Simulation summary

At the SevenNet-l3i5 (machine-learned potential) level, PbGeSSe (space group P4/mmm) shows a lowest q = 0 optical phonon frequency ν_opt (minus sign if imaginary) of -175.3 cm^-1. According to PBE, SnSi4Ge5 (space group Cm) has a lowest q = 0 optical phonon frequency ν_opt (minus sign if imaginary) of 55.99 cm^-1. According to MACE-MPA-0+D3(BJ) (machine-learned potential), Cd3Se2Te (space group P3m1) has a lowest q = 0 optical phonon frequency ν_opt (minus sign if imaginary) of 25.48 cm^-1. At the PBE level, a 2D sheet of indium sulfide (InS) (uniaxial strain of +1.5% in the sheet plane, transverse to the shortest primitive vector) shows a lowest q = 0 optical phonon frequency ν_opt (minus sign if imaginary) of 42.42 cm^-1. According to GFN1-xTB (tight binding), Ga4AlP2As3 (space group I-4m2) has a lowest q = 0 optical phonon frequency ν_opt (minus sign if imaginary) of 53.54 cm^-1. According to PET-OMAD-S (machine-learned potential), Be (space group P63/mmc) (P = 4 GPa) has a lowest q = 0 optical phonon frequency ν_opt (minus sign if imaginary) of 478.2 cm^-1. According to PET-OMAD-S (machine-learned potential), intermetallic AuHg (space group P63/mmc) has a lowest q = 0 optical phonon frequency ν_opt (minus sign if imaginary) of 70.59 cm^-1. At the MACE-MPA-0 (machine-learned potential) level, hcp Mn (space group P63/mmc) shows a lowest q = 0 optical phonon frequency ν_opt (minus sign if imaginary) of 132.3 cm^-1. According to PET-OMat-S (machine-learned potential), intermetallic Fe13Mn3 (space group P4/mmm) has a lowest q = 0 optical phonon frequency ν_opt (minus sign if imaginary) of 154.8 cm^-1. According to LDA, palladium phosphide (PdP2) (space group C2/c) ((001)-plane biaxial strain: +1%) has a lowest q = 0 optical phonon frequency ν_opt (minus sign if imaginary) of 119.1 cm^-1. According to SevenNet-0 (machine-learned potential), L10 FePt (space group P4/mmm) has a lowest q = 0 optical phonon frequency ν_opt (minus sign if imaginary) of 98.20 cm^-1. According to PBEsol, intermetallic Li2MgSn (space group Fm-3m) has a lowest q = 0 optical phonon frequency ν_opt (minus sign if imaginary) of 152.7 cm^-1. According to PET-OMat-S (machine-learned potential), GaB2Al3P6 (space group P31m) has a lowest q = 0 optical phonon frequency ν_opt (minus sign if imaginary) of 110.8 cm^-1. At the PET-OMAD-S (machine-learned potential) level, iridium palladium germanide (IrPdGe) (space group P4/nmm) shows a lowest q = 0 optical phonon frequency ν_opt (minus sign if imaginary) of 32.93 cm^-1. At the MACE-MPA-0 (machine-learned potential) level, iridium nickel silicide (IrNi3Si8) (space group R-3m) shows a lowest q = 0 optical phonon frequency ν_opt (minus sign if imaginary) of 53.72 cm^-1. At the PET-MAD-S 1.6 (machine-learned potential) level, Hf6CN5 (space group P-3m1) shows a lowest q = 0 optical phonon frequency ν_opt (minus sign if imaginary) of 66.66 cm^-1. At the PET-MAD-S 1.6 (machine-learned potential) level, cubic SrTiO3 (space group Pm-3m) (under uniaxial strain of +2% in the [110] direction) shows a lowest q = 0 optical phonon frequency ν_opt (minus sign if imaginary) of -140.0 cm^-1. According to PET-OMAD-S (machine-learned potential), tantalum tungsten molybdenum carbide (Ta2WMo2C5) (space group P3m1) has a lowest q = 0 optical phonon frequency ν_opt (minus sign if imaginary) of 80.64 cm^-1. According to PET-MAD-S 1.6 (machine-learned potential), Cs2GeCl6 (space group Fm-3m) ((001)-plane biaxial strain: -0.75%) has a lowest q = 0 optical phonon frequency ν_opt (minus sign if imaginary) of 68.43 cm^-1. At the LDA level, BN (space group P-6m2) shows a lowest q = 0 optical phonon frequency ν_opt (minus sign if imaginary) of 55.29 cm^-1. According to PBEsol, intermetallic Ca3In (space group Fm-3m) ((111)-plane biaxial strain: -0.75%) has a lowest q = 0 optical phonon frequency ν_opt (minus sign if imaginary) of 83.77 cm^-1. At the WC level, CsLaCl4 (space group R-3m) shows a lowest q = 0 optical phonon frequency ν_opt (minus sign if imaginary) of 42.75 cm^-1. At the BLYP level, LuGa3 (space group Pm-3m) (+1.5% uniaxial strain along [111]) shows a lowest q = 0 optical phonon frequency ν_opt (minus sign if imaginary) of 43.00 cm^-1. According to PBE, InGaPAs (space group R3m) (+1.5% biaxial strain in the (0001) plane) has a lowest q = 0 optical phonon frequency ν_opt (minus sign if imaginary) of 55.93 cm^-1. At the r2SCAN level, cubic WO3 (+2.4% strain along [111], no Poisson relaxation) shows a lowest q = 0 optical phonon frequency ν_opt (minus sign if imaginary) of -312.1 cm^-1. According to SevenNet-l3i5 (machine-learned potential), hexagonal perovskite RbNiCl3 (-2.25% (0001) biaxial strain, out-of-plane dimension fixed) has a lowest q = 0 optical phonon frequency ν_opt (minus sign if imaginary) of 47.17 cm^-1. At the PET-OMat-S (machine-learned potential) level, PtNi3GeSi3 (space group Pm) shows a lowest q = 0 optical phonon frequency ν_opt (minus sign if imaginary) of 95.65 cm^-1. According to GFN1-xTB (tight binding), Si4GeSn3 (space group P2) has a lowest q = 0 optical phonon frequency ν_opt (minus sign if imaginary) of 29.53 cm^-1. According to PET-OMat-S (machine-learned potential), wurtzite CdO (space group P63mc) ((11-20)-plane biaxial strain: +3%) has a lowest q = 0 optical phonon frequency ν_opt (minus sign if imaginary) of 51.60 cm^-1. According to PET-MAD-S 1.6 (machine-learned potential), intermetallic Hf2Ag (space group I4/mmm) has a lowest q = 0 optical phonon frequency ν_opt (minus sign if imaginary) of 113.1 cm^-1. According to SevenNet-l3i5 (machine-learned potential), strontium tantalum tin oxide (Sr2TaSnO6) (space group C2/m) has a lowest q = 0 optical phonon frequency ν_opt (minus sign if imaginary) of 63.88 cm^-1. At the PET-MAD-S 1.6 (machine-learned potential) level, wurtzite ZnO (space group P63mc) ((0001)-plane biaxial strain: +3%) shows a lowest q = 0 optical phonon frequency ν_opt (minus sign if imaginary) of 99.90 cm^-1.